With r²SCAN+rVV10, we obtain for CuScTe2 (P2/m) an onset of interband transitions of 0.84 eV, a fraction of incident sunlight absorbed by an opaque specimen of 59 %, a visible light transmission (VLT) through a 10 nm film of 37 %, a spectral width of the indefinite-permittivity range of 0.00 eV and an interband ε<sub>2</sub> averaged over 800–2500 nm of 5.5.